With RPBE//rev-vdW-DF2, we obtain for the splitting of surface-bound CCHCHCHC into surface-bound CCHCHCC and H on the Al/Ir-terminated (110) face of IrAl already carrying 15.6 adsorbed aluminum atoms per square nanometer (1.02 nm² of surface per periodic cell) (remark: the surface itself rearranges) a reaction barrier measured from the adsorbed reactant of 2.09 eV, an Ea,rev (from separately adsorbed products) of 1.09 eV and a ΔEa,app (covered − clean), with gas-phase reference states of 0.28 eV.

Calculations on the elementary step cyclo[CH(SiI3)CHCHCHCH]* → cyclo[CH(SiI2)CHCHCHCH]* + I* on C54-type TiSi2(131) with mixed Si/Ti termination (lattice setting a < b < c) with r2SCAN+rVV10//rev-vdW-DF2 (remark: the same calculation in rev-vdW-DF2 missed its lab check; close to its periodic image, so may depend on the cell's size; it probably has a faster way to split) yield a reaction barrier measured from the adsorbed reactant of 0.04 eV and a transition-state energy relative to the gas-phase reactant of -2.25 eV.

With rev-vdW-DF2, we obtain for the reaction Ir(MeCp)(chd)* → Ir(MeCp)* + chd* on Ir(111) precovered with 3.7 NH per nm² (1.61 nm² cell, chd: 1,3-cyclohexadiene) (remark: this method missed its lab check on clean surfaces' barriers; the layer has a lower arrangement that the search missed; the search may have missed a lower arrangement of the layer; the path may rise further; only an estimate, as no saddle converged) a reaction barrier measured from the adsorbed reactant of 1.02 eV and a transition-state energy relative to the gas-phase reactant of 0.08 eV.

Calculations on Ru(acac)2(CO)2* → Ru(acac)(CO)2* + acac* on Ru(0001) with 12.6 Si nm⁻² preadsorbed (1.59 nm² cell, acac: acetylacetonate) with optB88-vdW//rev-vdW-DF2 (remark: the same calculation in rev-vdW-DF2 missed its lab check on clean surfaces' barriers; the surface itself rearranges; an adsorbed state may be short-lived; the layer has a lower arrangement that the search missed; the search may have missed a lower arrangement of the layer; the path may rise further; only an estimate, as no saddle converged) yield a reaction barrier measured from the adsorbed reactant of 0.85 eV.

With optB88-vdW//rev-vdW-DF2, we obtain for NH2* dissociation to NH* + H* over Si-terminated HfSi(210) (lattice constants b < c < a) (remark: the same calculation in rev-vdW-DF2 missed its lab check) a reaction barrier measured from the adsorbed reactant of 1.04 eV.

With r2SCAN+rVV10//rev-vdW-DF2, we obtain for the reaction AlClF* → AlF* + Cl* on Al-terminated Ni2Al3(10-11) (remark: the same calculation in rev-vdW-DF2 missed its lab check) a reaction barrier measured from the adsorbed reactant of 0.27 eV.

Calculations on the reaction H2* → 2 H* on Si-terminated IrSi(011) (axes b < a < c) precovered with 15.3 Si per nm² (1.57 nm² cell) with RPBE//rev-vdW-DF2 (remark: a stray imaginary mode, so a lower structure may lie near; the layer is metastable) yield a reaction barrier measured from the adsorbed reactant of 0.66 eV.

Calculations on the reaction RuO4* → RuO3* + O* on Ru/Si-terminated CsCl-type RuSi(110) precovered with 12.3 O per nm² (0.97 nm² of surface per periodic cell) with rev-vdW-DF2 (remark: this method missed its lab check on clean surfaces' barriers; the surface itself rearranges; the layer rearranges into a higher form than its reference, and a lower one may exist; an adsorbed state may be short-lived; the layer has a lower arrangement that the search missed; the barrier may be too high, as the path starts above the reactants' lowest state; the search may have missed a lower arrangement of the layer; may include a further rebuilding of the surface; an earlier saddle may be higher) yield a reaction barrier measured from the adsorbed reactant of 0.76 eV.

Calculations on the reaction Ru(Me-amd)2(CO)2* → Ru(CH3NC(CH3)NCH2)(Me-amd)(CO)2* + H* on Al-terminated RuAl(100) precovered with 4.3 C2H5 per nm² (1.61 nm² cell, Me-amd: N,N'-dimethylacetamidinate) with r2SCAN+rVV10//rev-vdW-DF2 (remark: the same calculation in rev-vdW-DF2 missed its lab check on clean surfaces' barriers) yield a reaction barrier measured from the adsorbed reactant of 1.49 eV and a transition-state energy relative to the gas-phase reactant of 0.35 eV.

Calculations on the reaction H2* → 2 H* on Mo(321) precovered with 7.2 Cl per nm² (1.11 nm² cell) with RPBE//rev-vdW-DF2 yield a reaction barrier measured from the adsorbed reactant of 0.19 eV, an Ea,rev (from separately adsorbed products) of 0.84 eV, a transition-state energy relative to the gas-phase reactant of 0.14 eV and a ΔEa,app (covered − clean), with gas-phase reference states of 0.38 eV.

Calculations on the elementary step CH3CCHC(CH3)O* → CH3CCHCCH3* + O* on the Al/Cu-terminated θ-CuAl2(101) surface with r2SCAN+rVV10//rev-vdW-DF2 (remark: the same calculation in rev-vdW-DF2 missed its lab check; the surface itself rearranges) yield a reaction barrier measured from the adsorbed reactant of 0.79 eV.

Calculations on Mo(CH3NCH2)* → Mo* + CH3NCH2* on the Si-terminated (110) surface of Mo5Si3 with optB88-vdW//rev-vdW-DF2 (remark: the same calculation in rev-vdW-DF2 missed its lab check) yield a reaction barrier measured from the adsorbed reactant of 1.54 eV.

With r2SCAN+rVV10//rev-vdW-DF2, we obtain for the formation of Mo(PF3)2* and PF3* from Mo(PF3)3* on (10-11)-oriented hexagonal MoSi2 with a terminating Si layer (remark: the same calculation in rev-vdW-DF2 missed its lab check) a reaction barrier measured from the adsorbed reactant of 1.84 eV.

With r2SCAN+rVV10//rev-vdW-DF2, we obtain for the reaction Co(tmeda)Cl2* → Co(CH3N(CH2)CH2CH2N(CH3)CH3)Cl2* + H* on Co/Si-terminated CoSi(100) precovered with 10.2 H per nm² (1.56 nm² cell, tmeda: tetramethylethylenediamine) (remark: the same calculation in rev-vdW-DF2 missed its lab check on clean surfaces' barriers; the slab's lower magnetic state isn't used) a reaction barrier measured from the adsorbed reactant of 1.79 eV and a transition-state energy relative to the gas-phase reactant of 0.99 eV.

With optB88-vdW//rev-vdW-DF2, we obtain for the elementary step cyclo[C(CH3)(SiH2)CHCHCHCH]* → (MeCp)* + SiH2* on Si-terminated (021) ZrSi2 in the c < a < b axis convention (remark: the same calculation in rev-vdW-DF2 missed its lab check) a reaction barrier measured from the adsorbed reactant of 0.76 eV.

Calculations on the elementary step SiH3CH2CHCH2* → CH2CHCH2* + SiH3* on CoSi2(110) with mixed Co/Si termination with RPBE//rev-vdW-DF2 (remark: the path may rise further; it probably has a faster way to split; only an estimate, as no saddle converged) yield a reaction barrier measured from the adsorbed reactant of 1.31 eV and a transition-state energy relative to the gas-phase reactant of 0.78 eV.

Calculations on the reaction Ni(CH2CHCH2)2* → Ni(CH2CHCH2)* + CH2CHCH2* on Ni-terminated δ-Ni2Si(100) (axes b < a < c) precovered with 13.4 Si per nm² (1.05 nm² of surface per periodic cell) with r2SCAN+rVV10//rev-vdW-DF2 (remark: the same calculation in rev-vdW-DF2 missed its lab check on clean surfaces' barriers; the surface itself rearranges) yield a reaction barrier measured from the adsorbed reactant of 0.48 eV and a transition-state energy relative to the gas-phase reactant of -3.03 eV.

With r2SCAN+rVV10//rev-vdW-DF2, we obtain for the reaction CHCHCHC* → CCHCHC* + H* on Rh(100) (remark: the same calculation in rev-vdW-DF2 missed its lab check) a reaction barrier measured from the adsorbed reactant of 0.28 eV.

Calculations on H elimination from adsorbed SiH3Cl to adsorbed SiH2Cl on Si-terminated RhSi(011) (MnP-type, lattice axes b < a < c) carrying 8.8 Cl/nm² (1.58 nm² of surface per periodic cell) with optB88-vdW//rev-vdW-DF2 (remark: the same calculation in rev-vdW-DF2 missed its lab check on clean surfaces' barriers) yield a reaction barrier measured from the adsorbed reactant of 0.69 eV and a transition-state energy relative to the gas-phase reactant of 0.32 eV.

With rev-vdW-DF2, we obtain for the reaction TaCp(CO)3* → Ta(CO)3* + (Cp)* on N-terminated ε-TaN(10-11) (remark: this method missed its lab check) a reaction barrier measured from the adsorbed reactant of 0.30 eV.

With rev-vdW-DF2, we obtain for Ni(CH3N(CH2)CH2CH2N(CH3)CH3)Cl2* dissociation to NiCl2* and CH3N(CH2)CH2CH2N(CH3)CH3* on Al-terminated NiAl(100) (remark: this method missed its lab check) a reaction barrier measured from the adsorbed reactant of 0.82 eV.

Calculations on the surface step CH3CH* → CH3* + CH* on Al-terminated ZrAl3(110) with the D0₂₃ structure with r2SCAN+rVV10//rev-vdW-DF2 (remark: the same calculation in rev-vdW-DF2 missed its lab check) yield a reaction barrier measured from the adsorbed reactant of 1.85 eV.

With RPBE//rev-vdW-DF2, we obtain for SiCl3(a) → SiCl2(a) + Cl(a) on Ti5Si3(0001)-Si/Ti (remark: the program warned about an electronic state; the barrier may be too low, as DFT didn't follow the whole path) a reaction barrier measured from the adsorbed reactant of 0.67 eV.

Calculations on the reaction Hf(CH3O)(MeCp)2(CH3)(NH3)* → Hf(CH3O)(MeCp)2(CH3)* + NH3* on Hf/N-terminated HfN(100) with r2SCAN+rVV10//rev-vdW-DF2 (remark: the same calculation in rev-vdW-DF2 missed its lab check; the barrier may be far too high, as the path may not begin at the reactant's lowest pose; only an estimate, as no saddle converged) yield a reaction barrier measured from the adsorbed reactant of 1.34 eV.